Simulation summary

Q: What does r²SCAN give for Cd3SnSe4 (I-42m) (remark: without LO-TO splitting)?
A: The highest zone-center phonon frequency is 174 cm-1.

Task: estimate the r²SCAN result for MgY2GeN4 (I-42m) (remark: without LO-TO splitting).
Answer: highest zone-center phonon frequency 670 cm-1